According to rev-vdW-DF2, Mg2TaAlB8 (P6/mmm) has a formation energy from the elements of -0.3 eV per atom. At the r2SCAN+SOC level, cubic SrCaCu<sub>2</sub> (Fm-3m) shows a formation energy from the elements of 0.1 eV per atom. At the DFT-PBEsol level, cubic Zr<sub>4</sub>BN<sub>3</sub> (Pm-3m) shows a formation energy from the elements of -1.6 eV per atom. According to DFT-PBEsol, BaCuAs (P63/mmc) has a formation energy from the elements of -0.8 eV per atom.